formula & case & theory & remark & result \\
\hline
bare In0.5Ga0.5As(110) & surface As atom (bonded to 2 Ga and In, and to Cl of the adsorbate; 0.6 Å below the adsorbate-free surface's top heavy atom) beside reacted Cl2 (split into Cl (on In) and Cl (on As)), coverage 0.69 per nm² & r²SCAN on r²SCAN+rVV10 geometries & the alloy is an ordered stand-in; other products may be lower & ground-state partial charge on As from Bader analysis -0.11 e; Bader atomic charge q(As) in the core-hole final state, hole charge counted -0.20 e \\
GaAs & Mg–Sn complex (MgGa–SnGa), in the q = 0 charge state & DFT-r2SCAN & - & atoms-in-molecules (AIM) charge of one arsenic atom 1.6 Å from the defect's center -0.90 e; avg. Bader charge (2 As sites, 3.2 Å from defect center) -0.94 e; avg. Bader charge (2 As sites, 3.3 Å from defect center) -0.67 e; atoms-in-molecules (AIM) charge of one gallium atom 3.5 Å from the defect's center 0.67 e; atoms-in-molecules (AIM) charge of one arsenic atom 4.3 Å from the defect's center -0.94 e; atoms-in-molecules (AIM) charge of one arsenic atom 4.4 Å from the defect's center -0.67 e \\